When In4AlP2As3 in No. 160 is calculated with AM05 (remark: doubtful: it includes the strain energy of another functional's geometry), the E_form is -0.24 eV/atom.

We ran DFT (PBEsol) on La2Si2O7 in C2/m and found that its E_form is -3.18 eV/atom.

We ran DFT (PBEsol) on NiCu4 in P42/m and found that its E_form is 0.00 eV/atom.

When BaHgSb2 in No. 129 is calculated with optB88-vdW, the E_form is -0.53 eV/atom.

When Sc3CoPb3Ge2 in No. 189 is calculated with r2SCAN meta-GGA, the E_form is -0.25 eV/atom.

We ran SCAN+rVV10 on BaSi4O9 in C2 and found that its E_form is -3.17 eV/atom.

When Zr3Cr2C2N3 in No. 107 is calculated with MS1 (remark: doubtful: it includes the strain energy of another functional's geometry), the E_form is -0.92 eV/atom.

We ran r2SCAN meta-GGA on W2S3Se in No. 160 (remark: doubtful: it includes the strain energy of another functional's geometry) and found that its E_form is -0.84 eV/atom.